DFT results

With HISS, we obtain for hafnon (HfSiO4) a calculated largest gap near E_F of 8.262 eV and a calculated E_gap (HOMO-LUMO) of 8.262 eV. In experiments on HfSiO4 (amorphous), the band gap is 6.0 eV.

With evGW0@PBEsol, we obtain for a neutral Tl-on-K antisite (site 1 of 2) in K2TlAsCl6 (R3) (30-atom cell) a calculated largest gap near E_F of 3.642 eV and a calculated E_gap (HOMO-LUMO) of 3.642 eV.

Calculations on LiH3S2 (C2/m) with HSE06+BSE yield an E_B of the lowest-lying direct exciton of 0.990 eV, a first bright exciton energy E_X of 4.288 eV and a refractive index n at 589 nm with electron-hole interaction of 1.994.

Calculations on CaMgAu4In2 (R-3m) with PET-OMat-S (machine-learned potential) yield an E_form of -0.5 eV per atom.

With r²SCAN+rVV10, we obtain for Zr2Ti2CrN5 (R3m) a N(E) within ~0.4 eV of E_F of 0.331 states/eV per atom, a spin polarisation of the electronic states near the Fermi level of -7.28 % and a max. atomic spin moment m_s of 2.414 Bohr magnetons.

Calculations on the point defect Ru(Rh) in La6RhCo (R-3) (1 in 4) with HSEsol yield a N(E) within ~0.4 eV of E_F of 0.849 states/eV per atom.

Calculations on the point defect Pb(Sn) in WSnS2Se2 (P-6m2) (1 in 4) with HSE06+D3(BJ) yield a substitution energy E_sub of 1.0 eV.

With DFT (r2SCAN), we obtain for Hf6PtSe2 (P31m) a cell parameter a of 7.458 angstrom and a c lattice constant of 3.637 angstrom.

With hybrid DFT (HSE06), we obtain for the point defect Fe(Zn) (site 1 of 8) in ZnS (P3m1) (1 in 24) (remark: doubtful) a calculated largest gap near E_F of 3.210 eV. In the lab, undoped ZnS (phase not stated) shows a band gap of 3.6 eV (300 K).

Calculations on Ti3ZnN (P63/mmc) with DFT-LDA yield a N(E) within ~0.2 eV of E_F of 0.414 states/eV per atom.

With PBEsol+DMFT, we obtain for the point defect Cu(W) in ZnWO4 (P2/c) (1 in 4) a maximum dynamically screened moment of a d shell in the paramagnetic state of 0.000 Bohr magnetons and an instantaneous d-shell moment (maximum over sites) of 0.885 Bohr magnetons.

With hybrid DFT (HSE06), we obtain for the (110) surface of Co3PtNi2 (C2/m) (9.7 Å film) a workfunction of 4.5 eV.

Calculations on ZrPdSn (P63/mmc) with hybrid DFT (HSE06) yield a calculated bandgap of 0.0 eV.

Calculations on the point defect Pt(W) in ReO3-type WO3 (25% Pt) with DD-PBE0 yield a calculated largest gap near E_F of 1.722 eV, a calculated E_gap (HOMO-LUMO) of 0.000 eV, a total spin moment per cell of 2 Bohr magnetons and a max. atomic spin moment m_s of 0.574 Bohr magnetons. Experiment gives undoped WO3 (P21/c) a band gap of 2.6 eV.

With DFT (r2SCAN), we obtain for the Y3Ni2Zn (101) surface (P4/mmm) (9.7 Å film) a γ_surf of 1.5 J/m2.

Calculations on AgCd3PS6 (Cc) with r²SCAN0 yield a calculated largest gap near E_F of 3.530 eV and a calculated E_gap (HOMO-LUMO) of 3.530 eV.

Calculations on Pd3Ni (P4/mmm) with DFT (PBEsol) yield a N(E) within ~0.4 eV of E_F of 1.455 states/eV per atom, a spin polarisation of the electronic states near the Fermi level of -37.57 % and a max. atomic spin moment m_s of 0.915 Bohr magnetons.

Calculations on a two-dimensional crystal of Bi2Sb4SeTe8 (C2/m) (2 layers) with r²SCAN+D4 yield an E_vac − E_CBM of 4.4 eV.

Calculations on Sr2MgRhO6 (I4/m) with PBEsol+DMFT (remark: not the ground state) yield a maximum dynamically screened moment of a d shell in the paramagnetic state of 1.549 Bohr magnetons and an instantaneous d-shell moment (maximum over sites) of 2.078 Bohr magnetons.

With PET-OMat-S (machine-learned potential), we obtain for the FeAl6Ge2 (10-10) surface (P-62m) (5.8 Å film) a γ_surf of 0.6 J/m2.

With r²SCAN+rVV10, we obtain for the point defect Tl(Cd) in a sheet of CdBr2 (1 in 12) a VBM depth below vacuum of 6.3 eV.

Calculations on the point defect Pd(Au) (next to 6 Al and 3 Sc) in ScAuAl (P-62c) (1 in 12) with DFT (r2SCAN) (remark: doubtful: the cells may differ in a second way, such as a distortion that only some of them made, so their differences needn't come from the stated change) yield a N(E) within ~0.4 eV of E_F of 0.329 states/eV per atom.

Calculations on ordered Hf0.5Zr2.5Ru2 (P4/mmm) with DFT (PBEsol) yield a N(E) within ~0.2 eV of E_F of 0.530 states/eV per atom.

Calculations on the Ti3Fe4Ga (110) surface (P4/mmm) (8.2 Å film) with DFT (PBEsol) yield a γ_surf of 2.6 J/m2.

With DFT (PBEsol), we obtain for CdHgZn6Te8 (Cm) a reciprocal of the direction-averaged inverse hole effective mass of 0.191 m_0.

Calculations on the point defect Ba(La) in LaPd4Al (Cmmm) (1 in 6) with r²SCAN+SOC (remark: doubtful: it includes the strain energy of another functional's geometry) yield a substitution energy E_sub of 1.2 eV.

With WC, we obtain for TiP-type ZrP a N(E) within ~0.4 eV of E_F of 0.309 states/eV per atom.

With rVV10, we obtain for the neutral point defect Ti(Zr) in Zr2TiSn2Se10 (C2/m) (30-atom cell, from the pure elements) an E_form of 0.7 eV.

Calculations on the neutral point defect H(i) in TaNb2P3 (Cm) (48-atom cell, from the pure elements) with DFT-LDA (remark: doubtful: it includes the strain energy of another functional's geometry) yield an E_form of -0.7 eV.

Calculations on the BeAs2 (100) surface (P2_1/c) (8.4 Å film) with MS2 yield a calculated minimum direct energy gap of 1.446 eV.

Calculations on the neutral point defect V(Si) (site 8 of 8) in GeSi11 (Fmm2) (36-atom cell) with DFT (PBEsol) yield a calculated E_gap (HOMO-LUMO) of 0.000 eV.

Calculations on Bi substituting for Cu in delafossite ScCuO2 (R-3m) (1 in 7) with Hartree-Fock (remark: doubtful: differences from other cells or methods may come from unequal k-meshes, smearings or other settings) yield a max. atomic spin moment m_s of 0.328 Bohr magnetons.